Task: estimate the PBEsol+DMFT result for YMo2W2Cu3O12 (C2/m).
Answer: maximum long-time d-shell magnetic moment in the paramagnetic phase 2.498 μ_B and maximum equal-time d-shell moment 2.745 μ_B

Q: What does PBEsol+DMFT give for an As substitutional on P (As_P) (next to 3 Cu and 6 Mn) in La2Cu9Mn3P7 (P-6) (substitution level 1/14) (remark: not the ground state)?
A: The maximum long-time d-shell magnetic moment in the paramagnetic phase is 3.714 μ_B and the maximum equal-time d-shell moment is 3.826 μ_B.

Task: estimate the PBEsol+DMFT result for ZrTaNbN (P4/nmm).
Answer: maximum long-time d-shell magnetic moment in the paramagnetic phase 0.064 μ_B, maximum equal-time d-shell moment 1.722 μ_B and quasiparticle mass renormalisation 1.031

Q: What does PBEsol+DMFT give for Ta6Mo (R-3m)?
A: The maximum long-time d-shell magnetic moment in the paramagnetic phase is 0.091 μ_B and the maximum equal-time d-shell moment is 1.735 μ_B.

Task: estimate the PBEsol+DMFT result for a neutral Se vacancy (site 2 of 4) in CrPSe4 (P-1) (36-atom cell).
Answer: maximum long-time d-shell magnetic moment in the paramagnetic phase 3.314 μ_B and maximum equal-time d-shell moment 3.516 μ_B

Task: estimate the PBEsol+DMFT result for Sm2MnNiO6 (P21/c).
Answer: maximum long-time d-shell magnetic moment in the paramagnetic phase 2.947 μ_B and maximum equal-time d-shell moment 3.134 μ_B

Task: estimate the PBEsol+DMFT result for SrFeO6I (P312) (remark: not the ground state).
Answer: maximum long-time d-shell magnetic moment in the paramagnetic phase 4.710 μ_B and maximum equal-time d-shell moment 4.737 μ_B

Q: What does PBEsol+DMFT give for the (100) BaRuIrGe2 surface (I-4m2) (8.5 Å slab)?
A: The maximum long-time d-shell magnetic moment in the paramagnetic phase is 0.235 μ_B and the maximum equal-time d-shell moment is 1.468 μ_B.

Q: What does PBEsol+DMFT give for FePtNi2 (P4/mmm)?
A: The maximum long-time d-shell magnetic moment in the paramagnetic phase is 2.699 μ_B and the maximum equal-time d-shell moment is 2.881 μ_B.

Q: What does PBEsol+DMFT give for Re substituting for Cr in AlB2-type CrB2 (P6/mmm) (1 in 8)?
A: The maximum long-time d-shell magnetic moment in the paramagnetic phase is 1.393 μ_B and the maximum equal-time d-shell moment is 2.263 μ_B.

Task: estimate the PBEsol+DMFT result for a film, in (100) orientation, of V4N3 (t ≈ 8 Å, outermost V atoms replaced with Cr).
Answer: maximum long-time d-shell magnetic moment in the paramagnetic phase 1.675 μ_B, maximum equal-time d-shell moment 2.569 μ_B and quasiparticle mass renormalisation 2.038

Q: What does PBEsol+DMFT give for Fe2CuAl3 (P4/mmm)?
A: The maximum long-time d-shell magnetic moment in the paramagnetic phase is 0.348 μ_B, the maximum equal-time d-shell moment is 1.641 μ_B and the quasiparticle mass renormalisation is 1.456.

Task: estimate the PBEsol+DMFT result for MnFe3 (P4/mmm).
Answer: maximum long-time d-shell magnetic moment in the paramagnetic phase 1.781 μ_B and maximum equal-time d-shell moment 2.594 μ_B

Task: estimate the PBEsol+DMFT result for TiFe2Al (Fm-3m).
Answer: maximum long-time d-shell magnetic moment in the paramagnetic phase 0.423 μ_B, maximum equal-time d-shell moment 1.720 μ_B and quasiparticle mass renormalisation 1.509

Q: What does PBEsol+DMFT give for the (100) surface of IrRhNi2 (I-4m2) (7.2 Å film)?
A: The maximum long-time d-shell magnetic moment in the paramagnetic phase is 0.369 μ_B, the maximum equal-time d-shell moment is 1.281 μ_B and the quasiparticle mass renormalisation is 1.588.

Task: estimate the PBEsol+DMFT result for a neutral Au-site vacancy (V_Au) in CoAuAgSn2 (P3m1) (30 atoms/cell).
Answer: maximum long-time d-shell magnetic moment in the paramagnetic phase 0.276 μ_B and maximum equal-time d-shell moment 1.415 μ_B

Q: What does PBEsol+DMFT give for a film, in (100) orientation, of Cu8Al (~8 Å thick ({110} of the parent cubic lattice), outermost Cu replaced by Co)?
A: The maximum long-time d-shell magnetic moment in the paramagnetic phase is 1.652 μ_B and the maximum equal-time d-shell moment is 1.845 μ_B.

Q: What does PBEsol+DMFT give for a Co substitutional on Ni (Co_Ni) in HfNi2As2 (P-3m1) (substitution level 1/12)?
A: The maximum long-time d-shell magnetic moment in the paramagnetic phase is 0.399 μ_B and the maximum equal-time d-shell moment is 1.437 μ_B.

Task: estimate the PBEsol+DMFT result for a Ni substitutional on Ga (Ni_Ga) (site 2 of 2) in monoclinic Ga2Se3 (substitution level 1/12).
Answer: maximum long-time d-shell magnetic moment in the paramagnetic phase 0.678 μ_B and maximum equal-time d-shell moment 1.080 μ_B

Q: What does PBEsol+DMFT give for ScFe2CP (Cmcm)?
A: The maximum long-time d-shell magnetic moment in the paramagnetic phase is 0.191 μ_B, the maximum equal-time d-shell moment is 1.690 μ_B and the quasiparticle mass renormalisation is 1.291.

Task: estimate the PBEsol+DMFT result for a film, in (11-20) orientation, of VTlF2 (thickness ≈ 10 Å, indices referred to the ordered cell, In substituted for the outermost Tl).
Answer: maximum long-time d-shell magnetic moment in the paramagnetic phase 2.987 μ_B and maximum equal-time d-shell moment 3.016 μ_B

Q: What does PBEsol+DMFT give for a H substitutional on N (H_N) in CrNbCN (P4/mmm) (substitution level 1/8)?
A: The maximum long-time d-shell magnetic moment in the paramagnetic phase is 2.602 μ_B and the maximum equal-time d-shell moment is 3.031 μ_B.

Task: estimate the PBEsol+DMFT result for a neutral Mo vacancy in MoPd2 (I4/mmm) (27-atom cell).
Answer: maximum long-time d-shell magnetic moment in the paramagnetic phase 0.201 μ_B and maximum equal-time d-shell moment 1.833 μ_B

Q: What does PBEsol+DMFT give for VSn2Se6 (C2/m)?
A: The maximum long-time d-shell magnetic moment in the paramagnetic phase is 1.290 μ_B, the maximum equal-time d-shell moment is 2.074 μ_B and the quasiparticle mass renormalisation is 2.074.